Calculated properties

formula  space group  theory  work function [eV]
(100)-oriented rocksalt LaSe surface  No. 225  GGA-PBE  2.48